Within ωB97X-D3(BJ), gaseous Ru(NH2)(hfac)(CO)2⁺ (doublet, cation of: amidodicarbonyl(hexafluoroacetylacetonato)ruthenium) is found to have a Hirshfeld partial charge on ruthenium of 0.59 e, a net Hirshfeld charge on the amido (NH2) group of 0.17 e, a summed Hirshfeld atomic charges of the hexafluoroacetylacetonato ligand of -0.08 e, a lowest Hirshfeld charge on any carbonyl ligand of 0.15 e, a maximum Hirshfeld partial charge among the CO ligands of 0.17 e and a Hirshfeld atomic spin population of ruthenium of 0.29.